Calculations on an O atom (bonded to 2 Ga; to 2 Ga and 1 Zn without the defect; 2.90 Å from the defect) at interstitial H (charge +1; as a hydroxyl; nearest metals Zn at 2.4 Å, Ga at 2.5 Å, Zn at 2.7 Å, Zn at 3.3 Å and Zn at 3.3 Å) in amorphous InGaZnO4 of low density (4.75 g/cm³) with r²SCAN (remark: not checked against measurements; a learned potential made the glass; includes a lasting rearrangement of the glass; without the cell's charged background, about 0.2 eV higher per unit of positive charge; with the core hole its sign may differ) yield an initial-state O 1s binding-energy shift (relative to its element's mean in the defect-free film) of -0.28 eV and an initial-state O 1s binding-energy shift (relative to the same atom without the defect) of -0.70 eV.